Q: What does rev-vdW-DF2 give for the band of the Si-O stretch of O bonded to Hf and Si (one mode per cell) at the reacting site after the step Hf-O-H* + Ti(OMe)4 → Hf-O-Ti(OMe)3* + MeOH (earlier: HfCl4 binds at O-H and loses Cl as HCl, then H2O replaces the grafted group's Cl with OH, releasing HCl (three times)) on α-cristobalite SiO2(101) surface with 4.9 single silanol groups per nm² (1.6 nm² per periodic cell) (remark: the product may have lower forms)?
A: The mean bond distance of the stretching bonds is 1.614 Å.